DFT results

Q: What does HSE06+D3 give for a 2D form of Mo₂S₃Se in Pmc2₁ (4 layers)?
A: The theoretical smallest direct gap is 1.096 eV.

Q: What does r2SCAN give for BeTl₂SiTe₄ in I4̄2m?
A: The mean electron effective mass is 0.41 electron masses.

Task: estimate the r2SCAN result for Zn₃HgSe₄ in Cm.
Answer: theoretical band gap 0.98 eV

Q: What does rVV10 give for a Cd atom occupying a Si lattice site in orthorhombic SiSe₂ (1 in 12)?
A: The substitution energy is 1.87 eV.